First-principles data

At the PBE level, 2H-SiC (initial structure: wurtzite) shows an energy relative to the P3m1 structure of 2.80 meV/atom.